{"compound": "(111) face of TiN with NH filling all positions of the missing next nitrogen layer", "system": "C atom (in C2H5Zn; bonded to 2 H, C and Zn) of the adsorbed product of the step N-H* + ZnEt2 → N-ZnEt* + C2H6, surface coverage 1.08 nm⁻²", "method": "r2SCAN+rVV10", "remark": "an idealized termination; the product may have lower forms", "shortest bond length C-H [Å]": 1.09, "longest bond length C-H [Å]": 1.10, "bond length C-C [Å]": 1.53, "bond length C-Zn [Å]": 1.95, "height above the adsorbate-free surface's top heavy atom [Å]": 3.2}
{"compound": "Ge(100)-(2×1), with one H on each dimer atom", "system": "C atom (in C2H6Al; bonded to 3 H and Al; one of 2 alike) of the adsorbed product of the step Ge-H* + AlMe3 → Ge-AlMe2* + CH4, coverage 0.78 per nm²", "method": "r2SCAN+rVV10", "remark": "the product may have lower forms", "shortest bond length C-H [Å]": 1.09, "longest bond length C-H [Å]": 1.10, "bond length C-Al [Å]": 1.95, "height above the adsorbate-free surface's top heavy atom [Å]": 3.7}